Calculated properties

transition-state theory with Eckart tunneling on ωB97M-V//ωB97X-D3(BJ) run on protonolysis reaction BH₂CH₃(g) + H₂(g) → BH₃(g) + CH₄(g) (remark: this method missed its lab check on rates) finished: log10 k at 100 °C (high-pressure limit, k in cm³ molecule⁻¹ s⁻¹) = -23.0, log10 k at 200 °C (high-pressure limit, k in cm³ molecule⁻¹ s⁻¹) = -20.9, log10 k at 300 °C (high-pressure limit, k in cm³ molecule⁻¹ s⁻¹) = -19.5, log10 k at 400 °C (high-pressure limit, k in cm³ molecule⁻¹ s⁻¹) = -18.4
rev-vdW-DF2 run on parallel bilayer of H-WTe2 on ZrS2 in AbC CaC stacking, stacking sequence read from the bottom up, capital letters denote anions, lattice-matched by strain (remark: not checked against measurements; rough, as the gap is nearly or fully closed) finished: dipole potential step (upper vacuum relative to lower vacuum) = 616.5 mV
DFT-HSE06 run on alpha-quartz SiO₂ [P3₂21], defect pair of a sulfur-for-oxygen substitution and a fluorine-for-oxygen substitution, charge 0, spin 1/2, about C1 symmetry, nucleus: O with 2 Si at 1.60 to 1.61 Å, 2.97 Å from the atom with the most spin (remark: this charge is never the stable one) finished: p-orbital spin population in the atom's PAW sphere = 0.030 electrons
DFT-r2SCAN run on bixbyite In2O3 [Ia-3], Zr on In's site next to interstitial F, charge 0, on the In site with 6 O at 2.13 to 2.23 Å (remark: such values missed their lab check) finished: initial-state chemical shift of the oxygen 1s binding energy, referenced to the perfect lattice, for the atom with the higher value of 2 distinct kinds lying 3.2 Å from the centre of the defect = 0.02 eV, initial-state ΔE_B(O 1s), defective minus perfect crystal, for a single atom 3.4 Å from the defect centre (lower signed value of 2 site types there) = -0.45 eV, initial-state chemical shift of the oxygen 1s binding energy, referenced to the perfect lattice, for the atom with the higher value of 2 distinct kinds lying 3.4 Å from the centre of the defect = -0.08 eV, initial-state E_B(defective) − E_B(pristine) for O 1s, averaged over 2 atoms 3.6 Å from the defect center = 0.10 eV, O 1s XPS binding energy shift from the pristine host (initial-state approximation, one atom 5.8 Å away from the defect center) = -0.15 eV
DFT-r2SCAN run on bcc W Σ5 (210)[001] symmetrical tilt grain boundary with Ag impurity, area per solute atom of 0.90 nm² (remark: this method missed its lab check) finished: lowest segregation energy, referenced to a substitutional site in bulk W (negative values favour segregation) = -1.49 eV
PBEsol on HSE06 geometries run on alpha-Al2O3 [R-3c], Cl on O's site next to Mg on Al's site, charge +1, spin 1/2, about C1 symmetry (remark: this charge is never the stable one) finished: total spin population on the Al atoms = -0.01 electrons, total spin population on the Cl atoms = 0.01 electrons, total spin population on the Mg atoms = 0.00 electrons, total spin population on the O atoms = 1.00 electrons
binary-encounter-Bethe (BEB) theory on Hartree-Fock orbitals with an ωB97M-V threshold run on gaseous Sn(SiH3), name: (silyl)tin (remark: this method missed its lab check) finished: maximum total ionisation cross section by electron impact = 10.0 Å²
r2SCAN molecular dynamics run on (110)-oriented NiAl with 4.3 × 10¹⁴ chlorine atoms/cm² added to its bare surface, recoil ejection of Al from the surface, kick along the outward normal to the Al atom, which has 6 Al-Ni, 4 Al-Al and 1 Al-Cl bonds to the surface and lies 1.92 Å below the highest atom, 0.92 nm² cell at 0 K, one trajectory after a recoil of 9.264 eV finished: maximum restoring force on the Al atom = 4.76 eV/Å, height gained by the aluminum atom at the force maximum = 1.07 Å, emission angle with respect to the normal at the moment the aluminum escapes the surface = 49 degrees, surface-parallel component of the Al kinetic energy at escape = 1.23 eV, slab kinetic energy at the moment of Al escape = 0.72 eV, largest slab-atom displacement at the moment the ejected Al comes clear = 1.15 Å
HSE06-D3(BJ)//r2SCAN+rVV10 with a ωB97M-V cluster correction run on Ge(111) surface with each topmost Ge atom bonded to one H atom, etch step (*Ge)GeF3 + HF(g) → *GeH + GeF4(g) (HF breaking the last Ge-Ge back bond), cell area 1.25 nm² (remark: r2SCAN+rVV10 missed its lab check on barriers) finished: E_a (from the adsorbed state) = 2.31 eV, transition state energy E_TS referenced to the free reactants = 1.99 eV, activation energy of the reverse reaction starting from the adsorbed products = 1.58 eV
DD-PBE0 on HSE06 geometries run on GaN, defect pair of an iron-for-gallium substitution and a beryllium-for-gallium substitution, charge 0, spin 3, about C1 symmetry, nucleus: Ga with 4 N at 1.93 to 1.95 Å, 5.52 Å from the atom with the most spin (remark: a state with opposed spins is lower; not HSE06's ground state; the isotropic part lacks core polarization) finished: ⁶⁹Ga isotropic hyperfine coupling = -15.5 MHz, Ga-69 dipolar hyperfine constant A_dip (A∥ = A_iso + 2A_dip) = 0.18 MHz
harmonic transition-state theory on r2SCAN+rVV10//rev-vdW-DF2 run on reaction Hf(MeCp)2(NH2)* → Hf(MeCp)(NH2)* + (MeCp)* on Hf/N-terminated HfN(100) (remark: the same calculation in rev-vdW-DF2 missed its lab check on barriers; only an estimate, as no saddle converged) finished: log10(k_f/s⁻¹) at 200 °C = 12.3, log10(k_f/s⁻¹) at 300 °C = 12.5, log10(k_f/s⁻¹) at 400 °C = 12.7, log₁₀(k_−1/s⁻¹), reverse step, per site with θ = 1 for each reacting adsorbate, T = 300 °C = 4.8
DFT-r2SCAN run on zinc-blende AlAs [F-43m], Ti on Al's site, in its lowest form at each charge (remark: not checked against measurements) finished: elastic dipole P at charge +1, Fermi level at the valence band maximum, with P_ij = P δ_ij (positive for expansion of the host) = 1.7 eV
DFT-r2SCAN run on Ru_i in amorphous Y₂O₃, charge state -1, ground-state site in each structural model, averaged over models (remark: a learned potential made the glass; charge or spin leaves the guest in some cells) finished: Bader partial charge of ruthenium = -0.18 e, N↑ − N↓ = 1 μ_B
r2SCAN ΔSCF on r2SCAN+rVV10 geometries run on bare (010) face of beta-Ga₂O₃, Cl atom (bonded to 2 Ga of the surface) of reacted SiMe3Cl (split into C3H9Si (on O) and Cl (on Ga)), at a coverage of 0.73/nm² (remark: its lab check passed, but had no case like this; the surface is metastable, as it has a lower form; other products may be lower) finished: E_B(Cl 2p3/2) (adsorbate-free surface E_vac = 0, calibrated to one experimental line) = 205.37 eV
DFT-PBEsol run on Ag_6 cluster supported on a MoSe₂ monolayer, prior to any reaction with the substrate (remark: the same calculation in r2SCAN+rVV10 missed its lab check; the flat form isn't level) finished: E_upright/heaped − E_flat = -0.29 eV
DFT-PBEsol run on O/Ru(0001) at θ = 1/4 ML, hcp hollow sites, (2×2), band of the Hf-N stretch of N bonded to two C, Hf and Ru (mixed with the skeletal bend at N bonded to two C, Hf and Ru; one mode per cell) at the reacting site after the step Hf(NMe2)4 → Hf(NMe2)3* + NMe2*, 1.0 nm² surface cell (remark: not checked against measurements; the product may have lower forms) finished: infrared intensity per cell for polarization perpendicular to the surface = 4.3 km/mol